First-principles data

Si(110) slab with H atoms on the remaining surface sites, band of the Si-H stretch of SiH3 bonded to Si (2 modes per cell) at the reacting site after the step Si2H6(g) → Si2H5* + H* (at two bonded surface atoms (bare Si and bare Si)), cell covering 1.3 square nanometres by r2SCAN+rVV10 (remark: the product may have lower forms) => harmonic wavenumber of the band's lowest mode 2192 cm-1, harmonic wavenumber of the band's highest mode 2214 cm-1, harmonic wavenumber (as seen by a field normal to the surface) 2195 cm-1, harmonic wavenumber (as seen by a field parallel to the surface) 2212 cm-1
α-cristobalite SiO2(101) surface with 4.9 single silanol groups per nm², band of the bend of CH bonded to two C and Hf (mixed with the bend of OH bonded to Si; the 5th highest in wavenumber of 6 such; 3 modes per cell) at the reacting site after the step O-Hf(C5H5)(NMe2)2* → O-HfH(C5H5)(NMe2)* + MeN=CH2 (earlier: HfCp(NMe2)3 binds at O-H and loses NMe2 as HNMe2), cell covering 1.6 square nanometres by r2SCAN+rVV10 (remark: such values missed their lab check in r2SCAN+rVV10; the product may have lower forms) => harmonic wavenumber of the band's lowest mode 907 cm-1, harmonic wavenumber of the band's highest mode 933 cm-1